Ru(CH2CHCH2)2* + O* → Ru(CH2CHCH2)* + CH2CHCH2O* step on the (0001) surface of Ru by harmonic transition-state theory on RPBE//rev-vdW-DF2 (remark: the path may rise further; a lower path, on which other bonds change too, may exist; the barrier may be far too high, as the path may not begin at the reactant's lowest pose; only an estimate, as no saddle converged) → lg(kf/s⁻¹) at 200 °C, site-normalised, unit coverages -1.5, lg(kf/s⁻¹) at 300 °C, site-normalised, unit coverages 1.2, lg(kf/s⁻¹) at 400 °C, site-normalised, unit coverages 3.1, log10(k_rev/s⁻¹) at 300 °C, per site at unit coverages 3.8
reaction Mo(C6H6)* + O* → Mo(cyclo[CCHCHCHCHCH])* + OH* on Mo(111) by harmonic transition-state theory on rev-vdW-DF2 (remark: this method missed its lab check on barriers) → lg(kf/s⁻¹) at 200 °C, site-normalised, unit coverages 0.8, lg(kf/s⁻¹) at 300 °C, site-normalised, unit coverages 2.8, lg(kf/s⁻¹) at 400 °C, site-normalised, unit coverages 4.2, log10(k_rev/s⁻¹) at 300 °C, per site at unit coverages 6.7